Simulation summary

Q: What does LDA give for HfTiAg2 (Cmm2)?
A: The density of states within about 0.4 eV of the Fermi energy is 0.546 states/eV per atom.

Q: What does r2SCAN give for TiVS₄ (I4₁md, #109)?
A: The density of states within about 0.4 eV of the Fermi energy is 0.598 states/eV per atom.

Task: estimate the r2SCAN result for HfTa₂Nb₃N₆ (P-6m2, #187).
Answer: density of states within about 0.4 eV of the Fermi energy 0.214 states/eV per atom

Task: estimate the optB88-vdW result for LaRh₄Ge₂ (P4₂/mnm, #136).
Answer: density of states within about 0.4 eV of the Fermi energy 0.713 states/eV per atom

Q: What does PBEsol give for Ge substituting for Al (site 4 of 4) in Al₄N₂PAs (R3m, #160) (1 of 16 replaced)?
A: The density of states within about 0.4 eV of the Fermi energy is 0.157 states/eV per atom.

Task: estimate the TASK result for neutral N at an interstitial site in Mg₁₄MnGa (P-6m2, #187) (48-atom supercell).
Answer: density of states within about 0.4 eV of the Fermi energy 0.321 states/eV per atom, spin polarization ratio near the Fermi energy -12.11 % and maximum site-projected spin moment 4.382 Bohr magnetons

Task: estimate the HSE12 result for Sb substituting for Se (site 7 of 8) in ordered TaW₀.₅Mo₀.₅Se₄ (P1, #1) (1 of 16 replaced) (remark: doubtful: the cells may differ in a second way, such as a distortion that only some of them made, so their differences needn't come from the stated change).
Answer: density of states within about 0.4 eV of the Fermi energy 0.247 states/eV per atom

Q: What does HSE06 give for neutral H at an interstitial site in Hf₉In₂Al (P4/mmm, #123) (24-atom supercell)?
A: The density of states within about 0.4 eV of the Fermi energy is 0.589 states/eV per atom.

Task: estimate the BEEF-vdW result for Ti substituting for Mn (site 1 of 2) in Mn₃FeS₆ (R-3, #148) (1 of 9 replaced).
Answer: density of states within about 0.4 eV of the Fermi energy 0.597 states/eV per atom, spin polarization ratio near the Fermi energy -22.63 %, net spin magnetisation per cell 20.73 Bohr magnetons and maximum site-projected spin moment 2.567 Bohr magnetons

Q: What does r2SCAN+rVV10 give for Cu substituting for Pd in Pd4NiAlP (P4/mmm) (1 in 16)?
A: The density of states within about 0.4 eV of the Fermi energy is 0.263 states/eV per atom.

Q: What does r2SCAN give for Ge substituting for Sn (next to 4 Au and 2 Sb) in AuSn₃Sb₂ (I4/mmm, #139) (1 of 15 replaced)?
A: The density of states within about 0.4 eV of the Fermi energy is 0.426 states/eV per atom.

Q: What does PBEsol give for Ga substituting for Al (next to 8 Al and 4 Ti) in TiTaAl₄ (I-4m2, #119) (1 of 16 replaced)?
A: The density of states within about 0.4 eV of the Fermi energy is 0.493 states/eV per atom.

Q: What does optB88-vdW give for Al substituting for Ga (site 3 of 3) in Ca₂Cu₃ZnGa₄ (P-4m2, #115) (1 of 16 replaced)?
A: The density of states within about 0.4 eV of the Fermi energy is 0.419 states/eV per atom.

Task: estimate the PBEsol result for Ir substituting for V in V2AlC MAX phase (P63/mmc) (1 in 16).
Answer: density of states within about 0.4 eV of the Fermi energy 0.570 states/eV per atom

Task: estimate the BEEF-vdW result for LaCuIn (P31m, #157).
Answer: density of states within about 0.4 eV of the Fermi energy 0.727 states/eV per atom

Task: estimate the r2SCAN-L result for Cd substituting for Si in Mn5Si3-type Y₅Si₃ (8.33% Cd doping).
Answer: density of states within about 0.4 eV of the Fermi energy 0.672 states/eV per atom

Q: What does PBEsol give for Al substituting for Pb in Pb₂CdS₂Se (I4/mmm, #139) (1 of 10 replaced)?
A: The density of states within about 0.4 eV of the Fermi energy is 0.172 states/eV per atom.

Task: estimate the r2SCAN result for Au substituting for Pd (next to 6 Ni and 6 Pd) in Co7Pd2Ni5 (P3m1) (25% Au).
Answer: density of states within about 0.4 eV of the Fermi energy 0.973 states/eV per atom, spin polarization ratio near the Fermi energy -70.36 %, net spin magnetisation per cell 33.87 Bohr magnetons and maximum site-projected spin moment 2.006 Bohr magnetons

Q: What does r2SCAN+SOC give for I substituting for S in Sc4PSe2S (P2/m) (1 in 4)?
A: The density of states within about 0.4 eV of the Fermi energy is 0.484 states/eV per atom.

Task: estimate the HSE06 result for a neutral vacancy on the Ta sublattice (site 4 of 5) in Ta₅VCN₅ (P3m1, #156) (48-atom supercell).
Answer: density of states within about 0.4 eV of the Fermi energy 0.161 states/eV per atom

Task: estimate the r2SCAN result for Ba₂Pt₆AlP (R-3m, #166).
Answer: density of states within about 0.4 eV of the Fermi energy 0.344 states/eV per atom

Task: estimate the HSE06 result for a neutral C interstitial in UB2 (P6/mmm) (36-atom cell).
Answer: density of states within about 0.4 eV of the Fermi energy 0.580 states/eV per atom

Task: estimate the TM result for Ag₄Zn₃ (P6/mmm, #191).
Answer: density of states within about 0.4 eV of the Fermi energy 0.332 states/eV per atom

Task: estimate the HSE03 result for a neutral vacancy on the Hf sublattice in HfTa₅C₆ (P-3m1, #164) (48-atom supercell).
Answer: density of states within about 0.4 eV of the Fermi energy 0.253 states/eV per atom